formula; space group; case; functional; remark; result; lab value
Mg2Co3Ga; R-3m; -1% biaxial strain in the (0001) plane; HSE06 hybrid DFT; -; computed band-gap energy 0.0 eV; -
TaIr₃Al₂; P4/mmm; -; SevenNet-0 (machine-learned potential); without LO-TO splitting; ω_max(Γ) 390 cm⁻¹; -
SrCu₂; I4₁/amd; -; r2SCAN meta-GGA; -; ΔE_f 0.0 eV atom⁻¹; -
Ca₂ThS₄; Cmmm; -4.5% uniaxial strain along [001]; PBE0+SOC; -; computed band-gap energy 3.9 eV; -
LiCuInAlTe₄; I4̄; -; r2SCAN+SOC; -; volume per atom 30 A^3/atom; -
RuCoNiAl₃; P4mm; +2% biaxial strain in the (110) plane, other dimensions held; LAK; -; mean density of states in a window of roughly ±0.2 eV centred on E_F 0.332 states/eV per atom; -
Cd₄Hg₂S₄TeSe; P1; +3% biaxial strain in the (001) plane; HSE06 hybrid DFT; -; computed minimum direct band gap 0.997 eV; -
wurtzite BeS; -; -; HSE12s; -; computed band-gap energy 4.7 eV; BeS (F-43m): band gap 5.5 eV